| compound | space group | case | method | remark | result |
|---|---|---|---|---|---|
| CsK2RbN2O16Br2 | C222 | - | vdW-DF | doubtful: the cell and its end members may not have kept one structure | ΔH$_{mix}$ relative to CsKNO$_{8}$Br (I-4m2) and KRbNO$_{8}$Br (I-4m2) 0.570 meV atom⁻¹ |
| niobium (Nb) | #139 | neutral Nb self-interstitial, under +1.5% of biaxial strain in the (001) plane, 32-atom cell, from the pure elements | PET-OMat-S (machine-learned potential) | - | E$_{f}$ 5.30 eV |
| InGaSe$_{2}$ | #160 | - | PET-MAD-S 1.6+D3(BJ) (machine-learned potential) | - | average volume per atom 26.7 Å³ per atom |
| TiNbN2 | P-6m2 | - | GGA-PBE | - | heat of formation -1.30 eV atom⁻¹ |
| thortveitite-type scandium disilicate | - | - | HSE03 | - | calculated E$_{g}$ 6.15 eV |
| TaMoCN | #156 | (11-20) surface plane, 8.8 Å film | revPBE | doubtful | density of states at the Fermi level 0.335 states/eV per atom |
| chromium silicon telluride (CrSiTe$_{3}$) | #148 | isolated sheet, 2 layers | DFT-LDA | - | ionization potential 5.37 eV |
| beta-brass (CuZn) | #221 | (1 1 0) surface plane, 10.5 Å film | GGA-PBE | - | E$_{vac}$ − E$_{F}$ 4.64 eV |